Formula & Symmetry & Case & Functional & Remark & Result \\
\hline
wurtzite GaN & P6$_3$mc, no. 186 & defect pair of substitutional Be on the Ga site and substitutional Zn on the Ga site, total magnetic moment 1 μB for q = +1 and 0 μB for q = 0 & DD-r²SCAN & one charge is never the lowest (negative U); such values missed their lab check & effective phonon energy ħΩ in charge state +1, along the +1/0 configuration coordinate 52 meV; structural relaxation energy of the q = 0 state from the atomic positions of the q = +1 state 1.17 eV; mean number of phonons emitted (Huang–Rhys factor) on relaxing in charge state 0 from the charge +1 geometry 25; effective phonon energy ħΩ in charge state 0, along the +1/0 configuration coordinate 44 meV; emission bandwidth at 0 K for electron capture by a center of charge +1 0.58 eV \\
hafnium zirconium oxide HfZrO$_4$ & Pc, no. 7 & interstitial O, total spin moment of 0 μB in the +2 charge state and 1 μB in the +1 charge state, with a metastable structure in the +2 charge state & HSE06 & one charge is never the lowest (negative U); one vibration describes it poorly; such values missed their lab check & effective phonon energy ħΩ in charge state +2, along the +2/+1 configuration coordinate 59 meV; mean number of phonons emitted (Huang–Rhys factor) on relaxing in charge state +1 from the charge +2 geometry 150; effective phonon energy ħΩ in charge state +1, along the +2/+1 configuration coordinate 28 meV \\
zinc-blende GaAs & F$\bar{4}$3m, no. 216 & substitutional Sn on the As site, total magnetic moment 1 μB for q = 0 and 0 μB for q = -1 & HISS & such values missed their lab check & effective phonon energy ħΩ in charge state 0, along the 0/-1 configuration coordinate 17 meV; structural relaxation energy of the q = -1 state from the atomic positions of the q = 0 state 0.24 eV; mean number of phonons emitted (Huang–Rhys factor) on relaxing in charge state -1 from the charge 0 geometry 10; effective phonon energy ħΩ in charge state -1, along the 0/-1 configuration coordinate 22 meV; emission bandwidth at 0 K for electron capture by a center of charge 0 0.18 eV \\
diamond cubic Si & Fd-3m & interstitial F next to interstitial O, net spin 1 μB at charge 0 and 0 μB at charge -1, in a metastable form at charge 0 & HISS & one charge is never the lowest (negative U); such values missed their lab check & effective phonon energy ħΩ in charge state 0, along the 0/-1 configuration coordinate 27 meV; structural relaxation energy of the q = -1 state from the atomic positions of the q = 0 state 0.61 eV; mean number of phonons emitted (Huang–Rhys factor) on relaxing in charge state -1 from the charge 0 geometry 16; effective phonon energy ħΩ in charge state -1, along the 0/-1 configuration coordinate 39 meV \\